{"compound": "thortveitite-type Mg2As2O7 (110) surface", "system": "15.5-Å-thick slab", "method": "PBEsol", "ionization potential (IP) [eV]": 7.6}
{"compound": "In2GaP2As (100) surface", "space_group": "Imm2, #44", "system": "4.2-Å-thick slab", "method": "MACE-MPA-0+D3(BJ) (machine-learned potential)", "surface energy per unit area [J/m2]": 0.7}
{"compound": "orthorhombic WP2 (010) surface", "system": "11.1-Å-thick slab", "method": "PBEsol", "DOS within ~0.2 eV of EF [states/eV per atom]": 0.382}
{"compound": "PdNiSi2", "space_group": "Pmn21", "system": "(100) surface, 10.2 Å film", "method": "PET-OMat-S (machine-learned potential)", "surface energy per unit area [J/m2]": 1.3}
{"compound": "BeZnCdTe3", "space_group": "Cc, #9", "method": "PET-OMAD-S (machine-learned potential)", "G_VRH [GPa]": 21.79, "VRH Young's modulus [GPa]": 56.72, "max. Γ phonon freq. (computed cell) [1/cm]": 449.3, "BeZn2Te3–BeCd2Te3 mixing energy (Imm2 endmembers as reference) [meV per atom]": 3.526, "Poisson's ratio (Hill)": 0.301, "polycrystalline longitudinal sound velocity [km s⁻¹]": 3.670}
{"compound": "CdO", "system": "(110)-cut slab, thickness t ≈ 14 Å", "method": "SCAN", "electron affinity χ [eV]": 5.5}
{"compound": "VWCN (11-20) surface", "space_group": "R3m, #160", "system": "6.1-Å-thick slab", "method": "r2SCAN", "remark": "doubtful: it includes the strain energy of another functional's geometry", "surface energy per unit area [J/m2]": 2.3}
{"compound": "rock salt BaO (110) surface", "system": "11.7-Å-thick slab", "method": "rigid-ion Morse (force field)", "surface energy per unit area [J/m2]": 1.0}
{"compound": "BeZnO2", "space_group": "P3m1, #156", "method": "HSEsol", "calculated largest energy gap near the Fermi level [eV]": 3.809, "calculated HOMO-LUMO gap [eV]": 3.809}
{"compound": "Li3AgBe4P4", "space_group": "I4mm, #107", "method": "PBE0", "calculated largest energy gap near the Fermi level [eV]": 2.240, "calculated HOMO-LUMO gap [eV]": 2.240}
{"compound": "Cd2TiSnO6", "space_group": "R3, #146", "method": "LDA", "volume [A^3/atom]": 12}
{"compound": "Ge3Si3N8", "space_group": "P-6, #174", "system": "neutral Si_Ge defect, supercell size: 28 atoms", "method": "B3LYP", "calculated largest energy gap near the Fermi level [eV]": 5.260, "calculated HOMO-LUMO gap [eV]": 5.260}
{"compound": "Si6Ge2CSn3", "space_group": "Cm", "method": "rev-vdW-DF2", "volume [A^3/atom]": 22}
{"compound": "orthorhombic ZnSiN2 (010) surface", "space_group": "Pna21, #33", "system": "15.6-Å-thick slab", "method": "PBEsol", "electron affinity χ [eV]": 3.5}
{"compound": "NaLiLa2Ti4O12", "space_group": "I4/mmm, #139", "method": "PBE", "calculated band gap [eV]": 2.1}
{"compound": "WC-type NbN", "space_group": "P-6m2, #187", "system": "C_N defect, -0.5% (0001) epitaxial strain, dopant fraction 1/27", "method": "MACE-MPA-0 (machine-learned potential)", "energy of substitution [eV]": 2.2}
{"compound": "CaH2", "space_group": "Fm-3m", "system": "(110) surface, 17.1 Å film", "method": "PBEsol", "surface energy per unit area [J/m2]": 0.6}
{"compound": "PtPdGeSi (100) surface", "space_group": "Pmn21, #31", "system": "7.2-Å-thick slab", "method": "PBEsol", "work function Φ [eV]": 4.8}
{"compound": "SbTiO3 (11-20) surface", "space_group": "R3m, #160", "system": "5.6-Å-thick slab", "method": "LDA", "remark": "doubtful: it includes the strain energy of another functional's geometry", "surface energy per unit area [J/m2]": 0.4}
{"compound": "TaNb3S4Se4", "space_group": "P3m1, #156", "system": "In_Nb defect (site 2 of 3), sublattice concentration 1/9", "method": "PBE+D3(BJ)", "remark": "doubtful", "DOS within ~0.4 eV of EF [states/eV per atom]": 0.675}
{"compound": "CuGaBr4", "space_group": "P2/m, #10", "method": "LDA", "calculated minimum direct band gap [eV]": 0.358}
{"compound": "TiO (10-10) surface", "space_group": "P-62m, #189", "system": "11.6-Å-thick slab", "method": "PBE", "work function Φ [eV]": 3.6, "measured": "TiO (phase not stated): work function = 4.7 eV (photoemission spectroscopy)"}
{"compound": "InGa2Al2As5 (010) surface", "space_group": "Cm, #8", "system": "4.1-Å-thick slab", "method": "PBE", "mean NN distance [Å]": 2.447, "film thickness measured between the outermost atomic centers [Å]": 2.829, "minimum nearest-neighbour distance [Å]": 2.416}
{"compound": "Pb3Se2Te (010) surface", "space_group": "C2/c, #15", "system": "13.2-Å-thick slab", "method": "AM05", "ionization potential (IP) [eV]": 4.6}
{"compound": "ZnI2", "system": "Se_I defect in a sheet, sublattice concentration 1/24", "method": "PBEsol", "total spin moment ms of the cell [μ_B]": 1, "largest single-site spin moment (m_max) [μ_B]": 0.354}
{"compound": "CoAg (10-10) surface", "space_group": "P63/mmc, #194", "system": "6.9-Å-thick slab", "method": "EAM (force field)", "surface energy per unit area [J/m2]": 1.1}
{"compound": "Al2AsSb", "space_group": "R3m, #160", "system": "Si_Sb defect, dopant: Si, 25%", "method": "r2SCAN", "calculated largest energy gap near the Fermi level [eV]": 0.711, "calculated HOMO-LUMO gap [eV]": 0.000}
{"compound": "Mg3Se2S", "space_group": "Cmc21, #36", "method": "r2SCAN", "remark": "doubtful: it includes the strain energy of another functional's geometry", "ΔHf [eV atom⁻¹]": -1.5}
{"compound": "hcp In", "space_group": "P63/mmc, #194", "method": "PBEsol", "DOS within ~0.4 eV of EF [states/eV per atom]": 0.468}
{"compound": "InGaS2", "system": "neutral V_S defect (next to 3 In) in a sheet, supercell size: 36 atoms", "method": "HSE06", "calculated largest energy gap near the Fermi level [eV]": 1.899, "calculated HOMO-LUMO gap [eV]": 1.899}
{"compound": "Ti2InC", "space_group": "P63/mmc, #194", "system": "neutral V_C defect, 32-site supercell, all Δμ = 0 relative to the elemental phases", "method": "PET-MAD-S 1.6 (machine-learned potential)", "E_f [eV]": 3.6}
{"compound": "quartz-type GeO2", "method": "HSE06@PBE", "calculated band gap [eV]": 5.3, "measured": "band gap = 6.6 eV (hexagonal, quartz type)"}